Calculated properties

ruthenium monosilicide (space group Pm-3m), zinc diffusing by the vacancy mechanism, on the Si sublattice, in a pair with one Si vacancy
functional: RPBE on r²SCAN geometries
remark: the same calculation in r2SCAN missed its lab check; may not be converged with the cell's size
activation energy of diffusion at a fixed vacancy concentration: 1.95 eV

trivalent silicon defect bonded to three oxygen atoms near the interface of SiO2 on the polar faces of 4H-SiC, 4.6 Å into the amorphous SiO2 from interface 1, the Si face, (0001), of 4H-SiC against SiO2, total charge 0, reaction: Si• + H2S → Si-SH + H
functional: HISS
remark: one path at one site in one model; an end point may not be fully relaxed; not checked against measurements
reverse barrier: 0.16 eV

H transfer to the surface (Si2H6* → SiH3SiH2* + H*) on the Si-terminated (112) slab of tetragonal MoSi2 with a preadsorbed F layer of 16.9 atoms nm⁻², periodic surface cell of 1.24 square nanometres
functional: r²SCAN+rVV10//rev-vdW-DF2
remark: the same calculation in rev-vdW-DF2 missed its lab check on clean surfaces' barriers; the surface itself rearranges; the layer has a lower arrangement that the search missed; the layer rearranges into a higher form than its reference, and a lower one may exist; may include a further rebuilding of the surface
activation barrier from the adsorbed reactant: 1.12 eV

amorphous Al2O3 surface bearing 7.2 OH per square nanometre, etch step *Al + *OH + HF(g) → *Al-F + H2O(g) (HF turning OH into H2O), in-plane supercell area: 1.11 nm2
functional: r²SCAN+rVV10
remark: one patch of a glass that a learned potential made; other bonds change too; the surface is metastable, as it has a lower form
length of the new Al-F bond in the product: 1.71 Å

α-cristobalite SiO2(101) with 4.9 single silanols per nm², C atom (in C4H10AlO3; bonded to 2 H, O and C) of the adsorbed product of the step O-AlEt2* + O3 → O-AlEt(OOOEt)* (earlier: AlEt3 monomer binds at O-H and loses Et as C2H6), coverage 0.61 per nm²
functional: r²SCAN on r²SCAN+rVV10 geometries
remark: the product may have lower forms
Bader charge of C (ground state): 0.45 e
Bader charge of C (with the core hole, counting its charge): -0.63 e
adsorbate's gain of Bader electrons with the core hole (which overstates the charge transfer): 0.07

alpha-quartz GeO2 (space group P3121), Y on Ge's site next to interstitial H, charge +1, spin 1/2, about C1 symmetry, nucleus: O with 1 Ge at 1.70 Å and 1 Y at 2.06 Å, 3.0 Å from the atom with the most spin
functional: PBEsol on HSE06 geometries
remark: a lower, rearranged state exists
isotropic ¹⁷O hyperfine coupling a: -6.56 MHz
axial ¹⁷O hyperfine coupling b (A∥ = a + 2b): -14.3 MHz
quadrupole coupling eQVzz/h of ¹⁷O: -5.08 MHz
net spin on the atom (in its Voronoi cell): 0.094 electrons

ordered GeSe0.75S0.25 (space group P-1), palladium-on-germanium substitution, ordered alloy, host site 2i (neighbors: 1 × S, 2 × Se, ⟨d⟩ = 2.53 Å)
functional: HSE06
distance from the Pd atom to its nearest neighbour, S (charge 0): 2.43 Å
displacement of the Pd atom from the lattice site (charge 0): 1.30 Å
distance from the Pd atom to its nearest neighbour, S (charge -1): 2.48 Å
displacement of the Pd atom from the lattice site (charge -1): 1.30 Å
distance from the Pd atom to its nearest neighbour, Se (charge -2): 2.51 Å
displacement of the Pd atom from the lattice site (charge -2): 1.03 Å

(100) ScF3 at the fivefold site, ligand transfer F* + Ga(CH3)3 → CH3* + GaF(CH3)2, which hands CH3 to a top Sc atom (originally bonded to 5 F), in-plane supercell area: 1.62 nm2
functional: ωB97M-V//r²SCAN+rVV10
remark: r2SCAN+rVV10 missed its lab check on barriers; a lower path may exist
activation barrier (from the adsorbed state): 1.11 eV
transition-state energy (relative to the separated reactants): -0.26 eV
reverse barrier (from the adsorbed products): 0.19 eV
overall barrier (largest rise from any state to a later one, desorption included): 2.79 eV

h-BN (space group P63/mmc), Al on B's site next to Al on B's site, at the measured lattice, charge +1, spin 1/2, about C2 symmetry, nucleus: N with 2 B at 1.42 to 1.43 Å and 1 Al at 1.77 Å, 2.63 Å from the atom with the most spin, mean of 2 alike
functional: DD-PBE0 on HSE06 geometries
isotropic ¹⁴N hyperfine coupling a: 10.3 MHz
axial ¹⁴N hyperfine coupling b (A∥ = a + 2b): 4.74 MHz
quadrupole coupling eQVzz/h of ¹⁴N: -1.42 MHz
net spin on the atom (in its Voronoi cell): 0.080 electrons

HfO2/SiO2 on Si(001), Si dangling bond (backed by two Si and one O) with added F (charge 0; 0.1 Å into the amorphous SiO2 from the Si/SiO2 interface at the channel's lower face; nearest its centre are F at 0.8 Å, Si at 0.8 Å and O at 2.0 Å) in a stack
functional: PBEsol on HSE06 geometries
remark: atoms' shifts narrowly missed their lab check; one small model of the interface
initial-state Si 2p binding-energy shift caused by the defect (one atom 3.9 Å from the defect's centre): 0.02 eV
initial-state O 1s binding-energy shift caused by the defect (one atom 4.0 Å from the defect's centre): -0.01 eV
initial-state Si 2p binding-energy shift caused by the defect (mean over 2 atoms 4.1 Å from the defect's centre): 0.02 eV
initial-state O 1s binding-energy shift caused by the defect (one atom 4.1 Å from the defect's centre): 0.01 eV
initial-state Si 2p binding-energy shift caused by the defect (one atom 4.2 Å from the defect's centre): 0.01 eV
initial-state Si 2p binding-energy shift caused by the defect (one atom 4.3 Å from the defect's centre, the lower in value of 2 sorts there): -0.05 eV

Si(100)-(2×1), with one H on each dimer atom, etch step H2O2(g) → H2O (near the surface, with no covalent bond to it) + O (on the site's neighbour Si and a further Si), with the surface's Si-Si parted (the first reaction of H2O2 near the C-Si back bond of (*Si)2(*SiH)CH; C in place of the reacting Si atom), 1.18 nm² cell
functional: rev-vdW-DF2//r²SCAN+rVV10
remark: not checked against measurements
adsorption energy before reaction (negative if bound): -0.37 eV
reaction energy (from the separated reactants to the product): -5.26 eV

H-precovered AlN(0001), reaction site excepted, reaction GaCl3(g) + NH2* → NH(GaCl2)* + HCl(g) (exchange with a surface group; the two bonds swap partners) at a surface Al atom, 0.75 ML H coverage, H on an adjacent Al, 1.00 nm² surface cell
functional: rev-vdW-DF2//r²SCAN+rVV10
remark: not checked against measurements; a higher saddle may lie on the way; a lower path may exist; no saddle was found; the surface rearranged as it relaxed
activation barrier (from the start of the path): 2.94 eV